Computed values

hybrid DFT (HSE06) run on VMnRu₂ in P4/mmm finished: lowest optical phonon at the zone centre (negative if imaginary) = 132.4 cm⁻¹
DFT (r2SCAN) run on Pd₇Li in Fm3̄m, on the lattice of Pd7Ni finished: mean distance to the nearest neighbour = 2.739 Å, mean distance from the Li site to its 12 nearest neighbours = 2.739 Å
DFT-PBEsol run on Sc₃Zn₄Si₂ in P6̄2m finished: lowest optical phonon at the zone centre (negative if imaginary) = 133.3 cm⁻¹, resistivity from phonons at 300 K (in the basal plane) = 32.98 μΩ cm, resistivity from phonons at 300 K (along c) = 34.22 μΩ cm, electron-phonon coupling constant λ = 0.217, electrons' mean free path at 300 K = 8.495 nm
PBE0 run on Pb₄ZnS₂Te₃ in R3m finished: volume = 37.9 Å³ per atom
DFT (r2SCAN) run on InGa2BSb4 in R3m finished: lowest optical phonon at the zone centre (negative if imaginary) = 33.00 cm⁻¹
r2SCAN+D3(BJ) run on TaSnSSe₃ in P3m1 finished: density = 6.852 g/cm³, mean distance to the nearest neighbour = 2.621 Å, lattice constant a = 3.551 Å, lattice constant c = 12.62 Å, mean distance from the Sn site to its 6 nearest neighbours = 2.691 Å
r2SCAN+D3(BJ) run on HfPt₃S₈ in P3̄m1, +1.5% biaxial strain in the (0001) plane (remark: without LO-TO splitting) finished: top optical phonon = 341 cm⁻¹
HSE03 run on Ba₂SrSiO₅ in I4/mcm finished: calculated band gap = 4.63 eV
DFT (r2SCAN) run on PdNiGe in P4/nmm, -0.75% biaxial strain in the (110) plane finished: lowest optical phonon at the zone centre (negative if imaginary) = 98.20 cm⁻¹
MACE-MPA-0 (machine-learned potential) run on Zn₂InNO₂ in Cmc2₁ (remark: without LO-TO splitting) finished: top optical phonon = 538 cm⁻¹
DFT-PBEsol run on In₃AlAsSb₃ in Cm finished: energy of formation = -0.11 eV per atom
PBEsol+DMFT run on Ni₅SbTe₂ in I4/mmm finished: largest lasting moment of a d shell in the paramagnet = 0.083 μB, largest instantaneous moment of a d shell = 0.985 μB, mass enhancement of the quasiparticles = 1.371